{"formula": "HfTeSe₄", "sg": "C2/m", "xc": "r2SCAN + spin-orbit coupling", "spin splitting of the valence band [meV]": 0.00, "valence-band spin-splitting strength αv [eV Å]": 0.00, "SOC-induced conduction-band spin splitting [meV]": 0.00, "linear spin-splitting coefficient of the conduction band [eV Å]": 0.00}
{"formula": "β-sodium aluminum hexahydride", "sg": "Fm3̄m", "xc": "r2SCAN + spin-orbit coupling", "spin splitting of the valence band [meV]": 0.00, "valence-band spin-splitting strength αv [eV Å]": 0.00, "SOC-induced conduction-band spin splitting [meV]": 0.00, "linear spin-splitting coefficient of the conduction band [eV Å]": 0.00}
{"formula": "C₁₁H₅F₄NO", "sg": "P1̄", "xc": "r2SCAN + spin-orbit coupling", "spin splitting of the valence band [meV]": 0.00, "valence-band spin-splitting strength αv [eV Å]": 0.00, "SOC-induced conduction-band spin splitting [meV]": 0.00, "linear spin-splitting coefficient of the conduction band [eV Å]": 0.00}
{"formula": "Ba3Si6O12N2", "sg": "P-3", "xc": "r2SCAN + spin-orbit coupling", "spin splitting of the valence band [meV]": 0.00, "valence-band spin-splitting strength αv [eV Å]": 0.00, "SOC-induced conduction-band spin splitting [meV]": 0.00, "linear spin-splitting coefficient of the conduction band [eV Å]": 0.00}
{"formula": "C₁₃H₁₃AgN₄O₃S", "sg": "P1̄", "xc": "r2SCAN + spin-orbit coupling", "spin splitting of the valence band [meV]": 0.00, "valence-band spin-splitting strength αv [eV Å]": 0.00, "SOC-induced conduction-band spin splitting [meV]": 0.00, "linear spin-splitting coefficient of the conduction band [eV Å]": 0.00}
{"formula": "InBiNa₂Te₄", "sg": "P2/m", "xc": "r2SCAN + spin-orbit coupling", "spin splitting of the valence band [meV]": 0.00, "valence-band spin-splitting strength αv [eV Å]": 0.00, "SOC-induced conduction-band spin splitting [meV]": 0.00, "linear spin-splitting coefficient of the conduction band [eV Å]": 0.00}
{"formula": "C7H15B10N", "sg": "P-1", "xc": "r2SCAN + spin-orbit coupling", "spin splitting of the valence band [meV]": 0.00, "valence-band spin-splitting strength αv [eV Å]": 0.00, "SOC-induced conduction-band spin splitting [meV]": 0.00, "linear spin-splitting coefficient of the conduction band [eV Å]": 0.00}
{"formula": "Zn₂PbRb₂S₄", "sg": "C2/m", "xc": "r2SCAN + spin-orbit coupling", "spin splitting of the valence band [meV]": 0.00, "valence-band spin-splitting strength αv [eV Å]": 0.00, "SOC-induced conduction-band spin splitting [meV]": 0.00, "linear spin-splitting coefficient of the conduction band [eV Å]": 0.00}
{"formula": "In2HfI2Cl4", "sg": "C2/m", "xc": "r2SCAN + spin-orbit coupling", "spin splitting of the valence band [meV]": 0.00, "valence-band spin-splitting strength αv [eV Å]": 0.00, "SOC-induced conduction-band spin splitting [meV]": 0.00, "linear spin-splitting coefficient of the conduction band [eV Å]": 0.00}
{"formula": "VSrF₇", "sg": "P2₁/m", "xc": "r2SCAN + spin-orbit coupling", "spin splitting of the valence band [meV]": 0.00, "valence-band spin-splitting strength αv [eV Å]": 0.00, "SOC-induced conduction-band spin splitting [meV]": 0.00, "linear spin-splitting coefficient of the conduction band [eV Å]": 0.00}
{"formula": "AgYBaSe₃", "sg": "P2₁/m", "xc": "r2SCAN + spin-orbit coupling", "spin splitting of the valence band [meV]": 0.00, "valence-band spin-splitting strength αv [eV Å]": 0.00, "SOC-induced conduction-band spin splitting [meV]": 0.00, "linear spin-splitting coefficient of the conduction band [eV Å]": 0.00}
{"formula": "In₂Te₂S", "sg": "C2/m", "xc": "r2SCAN + spin-orbit coupling", "spin splitting of the valence band [meV]": 0.00, "valence-band spin-splitting strength αv [eV Å]": 0.00, "SOC-induced conduction-band spin splitting [meV]": 0.00, "linear spin-splitting coefficient of the conduction band [eV Å]": 0.00}
{"formula": "BiInSnO6", "sg": "P42nm", "xc": "r2SCAN + spin-orbit coupling", "spin splitting of the valence band [meV]": 0.00, "SOC-induced conduction-band spin splitting [meV]": 0.00}
{"formula": "Bi₂Ca₄O₉", "sg": "P3̄c1", "xc": "r2SCAN + spin-orbit coupling", "spin splitting of the valence band [meV]": 0.00, "valence-band spin-splitting strength αv [eV Å]": 0.00, "SOC-induced conduction-band spin splitting [meV]": 0.00, "linear spin-splitting coefficient of the conduction band [eV Å]": 0.00}
{"formula": "LuKRb₂Cl₆", "sg": "Fm3̄m", "xc": "r2SCAN + spin-orbit coupling", "spin splitting of the valence band [meV]": 0.00, "valence-band spin-splitting strength αv [eV Å]": 0.00, "SOC-induced conduction-band spin splitting [meV]": 0.00, "linear spin-splitting coefficient of the conduction band [eV Å]": 0.00}
{"formula": "C₃₂H₂₈CaO₁₄PbS₄", "sg": "C2/m", "xc": "r2SCAN + spin-orbit coupling", "spin splitting of the valence band [meV]": 0.00, "valence-band spin-splitting strength αv [eV Å]": 0.00, "SOC-induced conduction-band spin splitting [meV]": 0.00, "linear spin-splitting coefficient of the conduction band [eV Å]": 0.00}